Simulation summary

According to PBEsol with a finer k-mesh on r2SCAN+rVV10 geometries, a shorted capacitor of polar (Pca21) Hf0.5Zr0.5O2 (001) between Ti-ended TiN(111) electrodes (8 cation planes thick, ordered alloy, at +1% biaxial strain, rock-salt TiN strained to fit the film, abrupt single-domain model, polarization counted from cubic fluorite) (remark: the same calculation in r2SCAN+rVV10 missed its lab check; includes any change in the interface's bonding) has a change in the electron barrier on polarization switching (pointing away from the electrode minus toward it) of 0.05 eV.